First-principles data

La4Y4Sc in I4/mmm; vdW-DF; density of electronic states g(E) within roughly 0.2 eV on either side of the Fermi level 1.813 states/eV per atom
Hf5Zn in P4/mmm, (110) surface, 8.9 Å film; GGA-PBEsol; density of electronic states g(E) within roughly 0.2 eV on either side of the Fermi level 1.349 states/eV per atom
WCo2Ni in I4/mmm; r2SCAN meta-GGA; density of electronic states g(E) within roughly 0.2 eV on either side of the Fermi level 1.047 states/eV per atom; mean Fermi speed 2.401 10⁵ m/s
InCu2Ag2 in No. 166; HSE12s; density of electronic states g(E) within roughly 0.2 eV on either side of the Fermi level 0.268 states/eV per atom
LaRhGe in P63/mmc, (11-20) surface, 4.2 Å film; GGA-PBEsol; density of electronic states g(E) within roughly 0.2 eV on either side of the Fermi level 0.806 states/eV per atom
PtNbSi (010) in No. 62, 9.5 Å thick film; BEEF-vdW; density of electronic states g(E) within roughly 0.2 eV on either side of the Fermi level 0.753 states/eV per atom
CoIrGe2 (110) in No. 123, 6.2 Å thick film; r2SCAN meta-GGA; density of electronic states g(E) within roughly 0.2 eV on either side of the Fermi level 0.482 states/eV per atom; spin polarisation of the electronic states near the Fermi level -17.71 %; largest on-site spin moment 1.221 Bohr magnetons
AgAu8 in No. 139; r2SCAN+SOC; density of electronic states g(E) within roughly 0.2 eV on either side of the Fermi level 0.286 states/eV per atom
Fe2CoPt2Ni in P4mm, (110) surface, 5.6 Å film; GGA-PBEsol; density of electronic states g(E) within roughly 0.2 eV on either side of the Fermi level 1.183 states/eV per atom; largest on-site spin moment 3.219 Bohr magnetons
ZrScMg, (100)-oriented film, roughly 8 angstroms thick; SCAN+rVV10; density of electronic states g(E) within roughly 0.2 eV on either side of the Fermi level 0.967 states/eV per atom
ZnAuLa2Si2 in No. 187; r2SCAN meta-GGA; density of electronic states g(E) within roughly 0.2 eV on either side of the Fermi level 0.750 states/eV per atom
Cu3Pt2Co2 (100) in No. 12, 10.2 Å thick film; GGA-PBEsol; density of electronic states g(E) within roughly 0.2 eV on either side of the Fermi level 1.109 states/eV per atom; spin polarisation of the electronic states near the Fermi level -64.32 %; largest on-site spin moment 1.842 Bohr magnetons
NiYSiN in No. 129; HSE06 hybrid DFT; density of electronic states g(E) within roughly 0.2 eV on either side of the Fermi level 0.277 states/eV per atom
Ru5GeSi4 in P4/mmm; r2SCAN meta-GGA; density of electronic states g(E) within roughly 0.2 eV on either side of the Fermi level 0.096 states/eV per atom
Rh9TaPu2 (0001) in No. 164, 20.4 Å thick film; DFT-LDA; density of electronic states g(E) within roughly 0.2 eV on either side of the Fermi level 2.894 states/eV per atom
Ni5Pt4 (100) in No. 139, 3.9 Å thick film; r2SCAN meta-GGA; density of electronic states g(E) within roughly 0.2 eV on either side of the Fermi level 0.888 states/eV per atom; spin polarisation of the electronic states near the Fermi level -53.32 %; largest on-site spin moment 0.947 Bohr magnetons
Y2CuO4 in Cmce, (110) surface, 7.4 Å film; HSE06 hybrid DFT; density of electronic states g(E) within roughly 0.2 eV on either side of the Fermi level 0.148 states/eV per atom
VTi (001) in No. 129, 6.4 Å thick film; HSE06 hybrid DFT; density of electronic states g(E) within roughly 0.2 eV on either side of the Fermi level 0.739 states/eV per atom
Cu2La2O5 (100) in No. 55, 5.4 Å thick film; HSE06 hybrid DFT; density of electronic states g(E) within roughly 0.2 eV on either side of the Fermi level 0.372 states/eV per atom
Ag8Pd (100) in No. 139, 8.6 Å thick film; GGA-PBEsol; density of electronic states g(E) within roughly 0.2 eV on either side of the Fermi level 0.335 states/eV per atom
PtPdNi2 in R3m, (11-20) surface, 5.3 Å film; GGA-PBEsol; density of electronic states g(E) within roughly 0.2 eV on either side of the Fermi level 1.660 states/eV per atom; spin polarisation of the electronic states near the Fermi level -73.33 %; largest on-site spin moment 0.929 Bohr magnetons
ZrAg5 in C2/m, (100) surface, 13.1 Å film; GGA-PBEsol; density of electronic states g(E) within roughly 0.2 eV on either side of the Fermi level 0.548 states/eV per atom
HfTi2MoN4 in P-3m1, (11-20) surface, 5.9 Å film; HSE06 hybrid DFT (remark: doubtful: the cells may differ in a second way, such as a distortion that only some of them made, so their differences needn't come from the stated change); density of electronic states g(E) within roughly 0.2 eV on either side of the Fermi level 0.287 states/eV per atom
Pd5Fe, (010)-oriented film, ≈11 Å thick, Pd → Pt substitution at the outermost Pd sites; r2SCAN meta-GGA (remark: doubtful); density of electronic states g(E) within roughly 0.2 eV on either side of the Fermi level 0.712 states/eV per atom
Sc7Y3, (100)-oriented film, roughly 8 Å in thickness, corresponding to a {110} face of the cubic parent; GGA-PBEsol; density of electronic states g(E) within roughly 0.2 eV on either side of the Fermi level 2.020 states/eV per atom
ZnNiIrSr, (11-20)-oriented film, ≈8 Å thick, Ir → Pt substitution at the outermost Ir sites; r2SCAN-L; density of electronic states g(E) within roughly 0.2 eV on either side of the Fermi level 0.672 states/eV per atom
Hf2NbAg in P4/mmm, (110) surface, 7.1 Å film; GGA-PBEsol (remark: doubtful); density of electronic states g(E) within roughly 0.2 eV on either side of the Fermi level 1.389 states/eV per atom
CaSr6Ba2 (100) in No. 12, 6.2 Å thick film; HSE06 hybrid DFT (remark: doubtful); density of electronic states g(E) within roughly 0.2 eV on either side of the Fermi level 1.637 states/eV per atom
AlCrTaC (10-10) in No. 186, 7.7 Å thick film; GGA-PBEsol; density of electronic states g(E) within roughly 0.2 eV on either side of the Fermi level 0.869 states/eV per atom; spin polarisation of the electronic states near the Fermi level -7.18 %; largest on-site spin moment 1.902 Bohr magnetons
Ti6CBi2 in I4/mmm, (101) surface, 19.4 Å film; GGA-PBEsol (remark: doubtful: the average over energy may be far from the value at the Fermi level itself, and can even change the other way); density of electronic states g(E) within roughly 0.2 eV on either side of the Fermi level 1.075 states/eV per atom
AlW, (001)-oriented film, roughly 11 angstroms thick; DFT-LDA; density of electronic states g(E) within roughly 0.2 eV on either side of the Fermi level 0.565 states/eV per atom
NiScP (010) in No. 62, 7.4 Å thick film; vdW-DF3-opt2; density of electronic states g(E) within roughly 0.2 eV on either side of the Fermi level 0.504 states/eV per atom